| Formula | System | Theory | Remark | Result |
|---|---|---|---|---|
| the reaction Al(C2H5)2(CH3O)* → Al(C2H5)(CH3O)* + C2H5* on Al-terminated D023-ZrAl3(110) | - | RPBE//rev-vdW-DF2 | this method puts whole depositions too far uphill | reaction energy with each species adsorbed separately -0.36 eV |
| CoSi2(110) surface reaction SiIN(C(CH3)(NCH(CH3)2))(CH(CH3)2) → iPr-amd + SiI (Co/Si termination, all species adsorbed) | iPr-amd: N,N'-diisopropylacetamidinate | optB88-vdW//rev-vdW-DF2 | not checked against measurements | reaction energy with each species adsorbed separately -0.57 eV |
| Br elimination from adsorbed SiBr3N(CH3)2 to adsorbed SiBr2N(CH3)2 on Si-terminated ZrSi2(021) (lattice axes c < a < b) | - | RPBE//rev-vdW-DF2 | not checked against measurements | reaction energy with each species adsorbed separately -1.22 eV |
| elementary step CH3OH* → CH3* + OH* on Ru(0001) at an O precoverage of 5.9 nm⁻² | 1.02 nm² of surface per periodic cell | RPBE//rev-vdW-DF2 | not checked against measurements | reaction energy with each species adsorbed separately 0.33 eV |
| reaction Al(N(CH3)2)2(acac)* → Al(N(CH3)2)(acac)* + N(CH3)2* on Al-terminated NiAl(100) | acac: acetylacetonate | RPBE//rev-vdW-DF2 | this method puts whole depositions too far uphill | reaction energy with each species adsorbed separately -0.44 eV |
| SiH2I2* → SiH2I* + I* over Ni-terminated δ-Ni2Si(100) (axes b < a < c) in the presence of 5.7 Cl per nm² | 1.05 nm² of surface per periodic cell | r²SCAN+rVV10//rev-vdW-DF2 | not checked against measurements; an adsorbed state may be short-lived; it may split as it lands | reaction energy with each species adsorbed separately -1.43 eV |
| the reaction N2O* → NO* + N* on Rh(111) precovered with 1.3 hfac per nm² | 1.57 nm² cell, hfac: hexafluoroacetylacetonate | optB88-vdW//rev-vdW-DF2 | not checked against measurements | reaction energy with each species adsorbed separately -1.82 eV |
| the reaction HF* + O* → OH* + F* on Al/Cu-terminated η2-CuAl(001) (axes b < c < a) | - | optB88-vdW//rev-vdW-DF2 | not checked against measurements | reaction energy with each species adsorbed separately -1.69 eV |
| the reaction CHNH* → HCN* + H* on Al/Cu-terminated θ-CuAl2(101) | - | rev-vdW-DF2 | not checked against measurements | reaction energy with each species adsorbed separately 0.07 eV |
| elementary step SiI2OCH(CH2N(CH3)2)(CH3)* → I* + SiIOCH(CH2N(CH3)2)(CH3)* on Ni/Si-terminated NiSi(010), axis setting b < a < c | - | rev-vdW-DF2 | not checked against measurements; the surface itself rearranges | reaction energy with each species adsorbed separately -0.54 eV |
| β-Si3N4 (0001) slab with 6.0 surface NH2 and 6.0 surface NH per square nanometer | etch step (*N)2(*NH)Si(NH2) + HF(g) → (*N)(*NH)SiF(NH2) + *NH (HF breaking the Si-N back bond (to *N)), simulation cell with a 1.50 nm² cross-section parallel to the surface | ωB97M-V//r²SCAN+rVV10 | not checked against measurements | energy of reaction, separated reactants to product -0.01 eV; ΔE (separated reactants → product, best site) -0.28 eV |
| Ni(CH3)Cl* dissociation to NiCl* + CH3* on Ni2Al3(10-11)-Al | - | rev-vdW-DF2 | this method puts whole depositions too far uphill | reaction energy with each species adsorbed separately -0.35 eV |
| dissociation of adsorbed OCFO into adsorbed CFO and O on Ir(100) | - | r²SCAN+rVV10//rev-vdW-DF2 | not checked against measurements | reaction energy with each species adsorbed separately 0.03 eV |
| F-terminated Si(100)-(2×1), one F per dimer atom | etch step (*Ge)2(*GeF)SiF + F(g) → (*Ge)(*GeF)SiF2 + *Ge• (F• breaking the Si-Ge back bond, from the Si side; Ge in place of three of the site's Si neighbours), simulation cell with a 1.18 nm² cross-section parallel to the surface | rev-vdW-DF2//r²SCAN+rVV10 | not checked against measurements; its electronic state is in doubt | energy of reaction, separated reactants to product -4.08 eV |
| dissociation of adsorbed CH2C(O)CHC(O)O into adsorbed CH2C(O)CHCO and O on Pt(111) | - | rev-vdW-DF2 | not checked against measurements | reaction energy with each species adsorbed separately 0.17 eV |
| reaction Hf(CpH)(NH2)CpCl* → Hf(CpH)(NH2)(Cp)* + Cl* on Hf/N-terminated HfN(100) | - | r²SCAN+rVV10//rev-vdW-DF2 | this method puts whole depositions too far uphill | reaction energy with each species adsorbed separately 0.01 eV |
| elementary step RuF5* + AlH3* → AlH3F* + RuF4* on Al/Ru-terminated RuAl(110) | - | rev-vdW-DF2 | this method puts whole depositions too far uphill | reaction energy with each species adsorbed separately -1.55 eV |
| reaction Si3H8* → SiH3SiHSiH3* + H* on Si-terminated tetragonal MoSi2(112) precovered with 2.4 (CH3)3CN per nm² | 1.65 nm² of surface per periodic cell | RPBE//rev-vdW-DF2 | not checked against measurements; the layer rearranges into a higher form than its reference, and a lower one may exist | reaction energy with each species adsorbed separately -0.01 eV |
| the reaction SiH4* + F* → SiH3* + HF* on Mo(321) precovered with 10.8 F per nm² | 1.11 nm² cell | optB88-vdW//rev-vdW-DF2 | not checked against measurements; the layer rearranges into a higher form than its reference, and a lower one may exist; an adsorbed state may be short-lived; it may split as it lands | reaction energy with each species adsorbed separately 0.39 eV |
| hydroxylated wurtzite ZnO(10-10), with 3.0 terminal OH, 3.0 bridging OH and 3.0 H2O per nm² | reaction O-H* + MoO2Cl2 → O-MoO2Cl* + HCl (first ligand exchange), 1.34 nm² cell | RPBE//r²SCAN+rVV10 | not checked against measurements; other bonds change too | E_rxn (non-interacting reactants to non-interacting products) 0.21 eV; ΔE (separated reactants → adsorbed products, before desorption) 0.48 eV; desorption energy E_des of the gaseous product -0.27 eV |
| H-free a-SiO_xC_y with 9 at.% C (cell composition Si42C10O64) | reaction Si-C + HBr → Si-Br + H-C of one molecule with one Si-C bond, for a single 1.97 Å bond picked because its product lies low, with 3 O and 1 C on the attacked Si and 4 Si on the leaving C, at 100°, 110° and 111° to the bond | r²SCAN+rVV10 | this method missed its lab check on reaction energies; the glass is a bond-switching model | reaction energy relative to the gas-phase molecule and the pristine glass (negative = exothermic) -2.32 eV |
| W–ring bond cleavage in W(cyclo[CCHCHCHCHCH])(C6H6)* on W(110) to give adsorbed W(C6H6) and adsorbed cyclo[CCHCHCHCHCH] | - | r²SCAN+rVV10//rev-vdW-DF2 | this method puts whole depositions too far uphill; an adsorbate's ring lies on the surface, and has nearly left its metal | reaction energy with each species adsorbed separately 0.24 eV |
| amorphous SiO2 with 4.1 OH per nm² | reaction O-H* + O-Fe(C5H5)* → (O)2Fe* + CpH (later ligand exchange; following O-H* + FeCp2 → O-Fe(C5H5)* + CpH; the grafted Fe is bonded to one O and one OH of the surface), 1.45 nm² cell | ωB97M-V//r²SCAN+rVV10 | not checked against measurements; its electronic state is in doubt; may be largely strain; one patch of a glass that a learned potential made; the path was followed in a higher electronic state | energy of reaction to the adsorbed products (desorption not included) -0.32 eV |
| F-covered Ta(110) (3.3 F atoms per nm² on the terrace) | etch step *TaF2 + *F → TaF3(g) (the Ta is an adatom, and takes F from the terrace), simulation cell with a 1.23 nm² cross-section parallel to the surface | RPBE//r²SCAN+rVV10 | not checked against measurements | ΔE_rxn before desorption of the products 0.93 eV; reaction energy to the most stable adsorbed product state found 0.45 eV |
| a-InGaZnO4 | reaction In-O + H2 → In-H + H-O of one molecule with one In-O bond, lowest among the bonds of this kind examined | PBE0-D3(BJ) on r²SCAN+rVV10 geometries | the same calculation in r2SCAN+rVV10 missed its lab check on reaction energies; a learned potential made the glass; the search is unsure in glasses with a metal; reducing the cations instead may be far more favourable; may be too high, as the bonds picked for it gave no value; includes a lasting rearrangement of the glass | reaction energy relative to the gas-phase molecule and the pristine glass (negative = exothermic) -0.14 eV |
| the reaction SiH3CH3* → SiH2CH3* + H* on Si-terminated NbSi2(10-12) precovered with 5.2 I per nm² | 1.53 nm² cell | RPBE//rev-vdW-DF2 | not checked against measurements; the surface itself rearranges; an adsorbed state may be short-lived; the layer rearranges into a higher form than its reference, and a lower one may exist | reaction energy with each species adsorbed separately -0.27 eV |